| formula | space group | case | method | remark | total energy with respect to the Fm-3m-ordered phase [meV atom⁻¹] |
|---|---|---|---|---|---|
| barium strontium titanium oxide (BaSrTi2O6) | P4/mmm, no. 123 | ordered P4/mmm structure with 33% unlike-atom pairs | HSEsol | doubtful: it includes the strain energy of another functional's geometry | -7.336 |
| strontium lead titanium oxide (SrPbTi2O6) | P4/mmm, no. 123 | ordered P4/mmm structure with 33% unlike-atom pairs | HSE06 | doubtful: it includes the strain energy of another functional's geometry | 0.656 |
| BaSrZr2O6 | P4/mmm | P4/mmm order with 33% unlike pairs | PBE | doubtful: it includes the strain energy of another functional's geometry | -3.521 |
| barium calcium titanium oxide (BaCaTi2O6) | P4/mmm, no. 123 | ordered P4/mmm structure with 33% unlike-atom pairs | LDA | - | -19.24 |
| VMn2Al intermetallic | P4/mmm, no. 123 | - | LDA | doubtful: it includes the strain energy of another functional's geometry | 35.94 |
| cesium lithium indium bromide (Cs2LiInBr6) | P4/mmm, no. 123 | ordered P4/mmm structure with 67% unlike-atom pairs | PBE | - | 20.63 |
| barium zirconium tin oxide (Ba2ZrSnO6) | P4/mmm, no. 123 | ordered P4/mmm structure with 33% unlike-atom pairs | PBEsol | - | 17.17 |
| Cs2ScAgCl6 | P4/mmm | P4/mmm order with 67% unlike pairs | r2SCAN | doubtful: it includes the strain energy of another functional's geometry | 20.63 |
| cesium silver yttrium bromide (Cs2AgYBr6) | P4/mmm, no. 123 | ordered P4/mmm structure with 33% unlike-atom pairs | r2SCAN | - | 52.67 |
| cesium lithium lanthanum chloride (Cs2LiLaCl6) | P4/mmm, no. 123 | ordered P4/mmm structure with 67% unlike-atom pairs | rSCAN | doubtful: it includes the strain energy of another functional's geometry | 53.88 |
| cesium yttrium silver chloride (Cs2YAgCl6) | P4/mmm, no. 123 | ordered P4/mmm structure with 67% unlike-atom pairs | PET-OMat-S+D3(BJ) (machine-learned potential) | - | 27.83 |
| MgSr2TeO6 | P4/mmm | P4/mmm order with 33% unlike pairs | PET-OMAD-S (machine-learned potential) | - | 207.7 |